Within RPBE+D4, interstitial B at the coincidence interface of Si-terminated CoSi2(111) with two sheets of graphene (1.10 nm² per solute atom, 3:7 coincidence of surface unit cells, 10.9° in-plane rotation, strain in graphene of 0.1% and 0.1%) (remark: not checked against measurements; an idealized interface, with no sites tried inside the graphene; it's nearly two separate defects in one place) is found to have a segregation energy from its most stable form, which pushes one Co off its site into an interstice, in bulk CoSi2 (negative if bound) (most stable site) of -0.63 eV.
interstitial B at the Σ3 (112)[1-10] symmetric tilt grain boundary in fluorite CoSi2 (1 solute atom per 1.04 nm²) was studied in r2SCAN (remark: not checked against measurements; it's nearly two separate defects in one place), where its segregation energy from its most stable form, which pushes one Co off its site into an interstice, in bulk CoSi2 (negative if bound) (most stable site) equals -0.21 eV.